Calculated properties

Formula	Space group	System	expt.	Theory	Remark	Result
trigonal GeSb<sub>4</sub>Te<sub>7</sub>	-	+1% strain applied along the [0001] axis	-	rev-vdW-DF2	-	cell volume per atom 31.8 Å3/atom
AgCuSn	No. 107	at p = 16 GPa	-	DFT (r2SCAN)	-	density of states within about 0.2 eV of the Fermi energy 0.240 states/eV per atom; average electron speed at the Fermi level 11.46 10⁵ m/s
PdNiAs	No. 189	+3.6% strain applied along the [11-20] axis	-	optB88-vdW	-	density of states within about 0.2 eV of the Fermi energy 0.677 states/eV per atom; elastic strain energy 4.394 meV atom⁻¹; tension-positive uniaxial stress 2.691 GPa
SnSSe	No. 12	-1% strain applied along the [010] axis	-	r2SCAN+rVV10	doubtful: it includes the strain energy of another functional's geometry	elastic strain energy 0.303 meV atom⁻¹
K<sub>3</sub>MoI<sub>6</sub>	No. 225	in the K<sub>3</sub>MoBr<sub>6</sub> lattice	-	DFT-PBE	-	magnetization M 0.30 μB/atom
Cu<sub>2</sub>InGaO<sub>4</sub>	No. 187	-	-	DFT-PBE	-	lattice parameter a 3.186 Å; cell length c 23.29 Å; volumetric mass density 6.091 g/cm³; ⟨d<sub>NN</sub>⟩ 1.923 Å
LiCuBi	No. 216	-	-	vdW-DF-cx	-	lowest ω<sub>opt</sub>(Γ) (< 0 if imaginary) 131.1 1/cm
TaNb<sub>2</sub>VC<sub>2</sub>	No. 8	-	-	SCAN	-	density of states within about 0.2 eV of the Fermi energy 0.315 states/eV per atom
Y<sub>4</sub>S<sub>5</sub>O	No. 8	-	-	DFT-PBE	-	average distance from the Y site to the atoms in its nearest-neighbour shell 2.687 Å
SiGe	P3m1	-	-	DFT (r2SCAN)	-	lattice parameter a 3.907 Å; cell length c 12.91 Å; volumetric mass density 3.920 g/cm³; ⟨d<sub>NN</sub>⟩ 2.392 Å; minimum pair distance r<sub>min</sub> around Si sites 2.369 Å
HgMg<sub>2</sub>S<sub>2</sub>Se	No. 156	-	-	DFT-PBEsol	-	electron band mass 0.13 m₀
Ge2Si3	R3m	+3% biaxial strain in the (0001) plane	-	B3LYP	-	calculated bandgap 1.23 eV
SiGe2N4	I-42d	-0.5% biaxial strain in the (001) plane	-	r2SCAN+D3(BJ)	-	calculated bandgap 3.25 eV
LiGaF4	R-3m	-	-	PBE+D3(BJ)	-	cell volume per atom 10.3 Å3/atom
Pb<sub>2</sub>ZrTiO<sub>6</sub>	No. 25	-	-	HSE03	-	calculated bandgap 3.24 eV
cubic perovskite LaTiO<sub>3</sub>	-	+2.4% biaxial strain parallel to (001), zero out-of-plane strain	-	r2SCAN+rVV10	-	density of states within about 0.2 eV of the Fermi energy 0.432 states/eV per atom; elastic strain energy 17.99 meV atom⁻¹; average in-plane stress (tensile positive) 9.820 GPa
CoS<sub>2</sub>	No. 205	-	band gap 0 eV (a metal, no gap)	hybrid DFT (HSE06)	-	calculated bandgap 0.00 eV
Mg<sub>10</sub>TlGa	No. 5	-	-	PET-MAD-S 1.6 (machine-learned potential)	without LO-TO splitting	maximum zone-center phonon frequency (no LO-TO splitting) 271 1/cm
ReSSe	No. 160	-	-	DFT-PBE	doubtful: it includes the strain energy of another functional's geometry	E<sub>form</sub> -0.17 eV atom⁻¹
CaYb	No. 59	-2.25% strain applied along the [100] axis	-	DFT-PBEsol	-	lattice parameter a 3.708 Å; b lattice parameter 5.496 Å; cell length c 15.11 Å; volumetric mass density 4.596 g/cm³; ⟨d<sub>NN</sub>⟩ 3.708 Å; shortest bond length from Ca to its first coordination sphere 3.708 Å
B<sub>4</sub>N<sub>3</sub>As	No. 25	-	-	DFT-PBEsol	-	cell volume per atom 7.5 Å3/atom
ordered Ga<sub>0.25</sub>Al<sub>0.75</sub>As	No. 6	-	Ga0.25Al0.75As (alloy, F-43m): smallest direct gap 2.42 eV (300 K, Schottky barrier photoresponse)	HSE06@PBE	-	calculated direct band gap 1.753 eV
ordered Si<sub>0.5</sub>Sn<sub>0.5</sub>	No. 51	-	-	PET-OMAD-S (machine-learned potential)	without LO-TO splitting	maximum zone-center phonon frequency (no LO-TO splitting) 420 1/cm
Hf<sub>5</sub>CN<sub>4</sub>	No. 166	-1.5% (0001) biaxial strain	-	SevenNet-0 (machine-learned potential)	-	cell volume per atom 11.7 Å3/atom
Ga<sub>2</sub>BiSb<sub>3</sub>Te<sub>9</sub>	-	2D sheet	-	DFT (LDA)	-	E<sub>form</sub> -0.08 eV atom⁻¹
Ga<sub>2</sub>CO	No. 156	-	-	DFT-PBEsol	-	E<sub>form</sub> -0.48 eV atom⁻¹
thortveitite-type Y<sub>2</sub>Si<sub>2</sub>O<sub>7</sub>	-	+1.5% (001) biaxial strain	-	DFT-PBEsol	doubtful	directionally averaged hole effective mass (harmonic mean) 2.317 m₀
In3Al3N4P2	P3m1	-	-	DFT (r2SCAN)	-	density of states within about 0.4 eV of the Fermi energy 0.064 states/eV per atom
CuSbOSe	No. 160	-	-	r2SCAN+D4	-	directionally averaged hole effective mass (harmonic mean) 0.474 m₀
Sn3N4	I-43d	-	-	DFT (r2SCAN)	doubtful: it includes the strain energy of another functional's geometry	E<sub>form</sub> 0.23 eV atom⁻¹
δ′-NbN	No. 194	-	-	PET-OMAD-S (machine-learned potential)	-	energy relative to the WC-type phase 168.1 meV atom⁻¹
BeZnO<sub>2</sub>	No. 156	-	-	DFT-PBE	-	lowest ω<sub>opt</sub>(Γ) (< 0 if imaginary) 178.9 1/cm; mean electronic dielectric constant ε<sub>∞</sub> 3.851